| Formula | Symmetry | Case | Method | Remark | Core-level Ba 3d binding-energy shift (relative to Ba on Hf's site at charge -2) [eV] |
|---|---|---|---|---|---|
| monoclinic hafnium dioxide | P2_1/c, No. 14 | defect pair of strontium on the hafnium site and barium on the hafnium site, charge -2, on the O site with 3 Hf at 2.04 to 2.14 Å, atom: Ba with 8 O at 2.35 to 3.29 Å, part of the defect | PBEsol ΔSCF on r2SCAN geometries | such values missed their lab check, which had only other elements | 1.12 |